DFT results

formula & case & functional & remark & out-of-plane IR intensity per cell [km/mol] \\
\hline
amorphous SiO$_2$ with 4.1 OH/nm² & band of the O-H stretch of hydrogen-bonded OH bonded to Hf and Si (one mode per cell) at the reacting site after the step O-H* + (O)2Hf(NEtMe)2* → (O)3Hf(NEtMe)* + HNEtMe (earlier: Hf(NEtMe)4 binds at O-H and loses NEtMe as HNEtMe, then the grafted group loses NEtMe as HNEtMe to another O-H), A$_{cell}$ = 1.5 nm² & r2SCAN+rVV10 & not checked against measurements; one small patch, and a learned potential made the glass; the product may have lower forms & 5.2 \\